DFT results

According to r²SCAN, orthorhombic BaCu₂GeS₄ [I222] has a conduction-band effective mass along c of 0.37 m_0, a m_e* along a of 0.44 m_0 and an electron effective mass along the b axis of 0.65 m_0.